- N dangling bond (backed by two Si) with added H near the interface of SiO2 on Si3N4 (model 2), in the amorphous Si₃N₄, 1.2 Å away from interface 2: DFT (r2SCAN) (remark: one site in one model; one charge is only metastable; a lower structure may be missing; the same calculation in HSE06 missed its lab check) (+2/0) charge transition level above the a-Si₃N₄ VBM -1.26 eV, (+1/0) charge transition level above the a-Si₃N₄ VBM -2.22 eV